[r²SCAN] VWRh6 in P4/mmm: ΔEf = -0.33 eV/atom
[GGA-PBEsol] ordered Hf0.5Zr0.5Ni in Amm2: ΔEf = -0.49 eV/atom
[r²SCAN] Cs2ZrCl6 in P-3m1: ΔEf = -2.33 eV/atom; vs measured: Cs2ZrCl6 (Fm-3m): formation enthalpy = -1992 kJ/mol (298 K)
[HSE] Sb4O7 in P-1: ΔEf = -1.27 eV/atom
[AM05] Zn2GaPN4 in I-4: ΔEf = -0.61 eV/atom
[HSE] Ta5MoN6 in P-6 (remark: doubtful: it includes the strain energy of another functional's geometry): ΔEf = -1.08 eV/atom
[HSE] SrMg2Pd in R3m (remark: doubtful: it includes the strain energy of another functional's geometry): ΔEf = -0.41 eV/atom
[vdW-DF2] MgGe2 in R-3m: ΔEf = -0.02 eV/atom
[MS0] InGaPAs in Pm (remark: doubtful: it includes the strain energy of another functional's geometry): ΔEf = -0.29 eV/atom
[HSE] HgBe3S2Te2 in R3m: ΔEf = -0.59 eV/atom
[BEEF-vdW] NiAgIn4 in P4/mmm: ΔEf = -0.03 eV/atom
[MACE-MPA-0 (machine-learned potential)] Sc2Rh3In2 in R-3m: ΔEf = -0.75 eV/atom
[TM] ScRhCu2 in P4/mmm: ΔEf = -0.41 eV/atom
[DFT-LDA] TiCo4Au in F-43m (remark: doubtful: it includes the strain energy of another functional's geometry): ΔEf = -0.15 eV/atom
[HSE] KMg4Sb3 in R-3m: ΔEf = -0.57 eV/atom
[AM05] Ti3Zn2Ga in P-3m1 (remark: doubtful: it includes the strain energy of another functional's geometry): ΔEf = -0.29 eV/atom